r2SCAN run on strontium cobalt indium fluoride (SrCoInF7) [No. 15] finished: theoretical band gap on the k-point mesh, which may exceed the true gap (0 if below 0.1 eV) = 1.86 eV
r2SCAN run on zirconium palladium platinum germanide (Zr2PdPtGe2) [No. 26] finished: N(E) within ~0.4 eV of EF = 0.244 states/eV per atom
HSE06 run on Ni-Ga compound Ni7Ga [No. 139] finished: theoretical Eg = 0.00 eV
HSE06+D3(BJ) run on hafnium zirconium platinum selenide (HfZr2PtSe8) [No. 6] finished: theoretical Eg = 1.07 eV
PET-OMat-S+D3(BJ) (machine-learned potential) run on palladium vanadium sulfide (Pd3V2S8) [No. 164] finished: Hill shear modulus = 9.72 GPa, Hill-averaged Young's modulus = 26.09 GPa, elastic stiffness constant C11 = 38.39 GPa, elastic stiffness constant C12 = 21.87 GPa, elastic stiffness constant C13 = 17.86 GPa, elastic stiffness constant C33 = 58.36 GPa
MACE-MPA-0 (machine-learned potential) run on Ti-Co compound TiCo [No. 221], +1% equibiaxial strain in (110) finished: volume per atom = 13.4 A^3/atom
r2SCAN+SOC run on Co-Ni compound CoNi [No. 221] finished: N(E) within ~0.2 eV of EF = 1.165 states/eV per atom, maximum spin magnetic moment on a single atom = 1.925 μB, maximum magnitude of the site-projected orbital moment = 0.080 μB; vs experimental value: CoNi (Fm-3m): ordered moment = 1.8 μB (for Co, neutron diffraction)
MGGAC run on Pb2HfNbO6 [P4/mmm] finished: theoretical Eg = 0.00 eV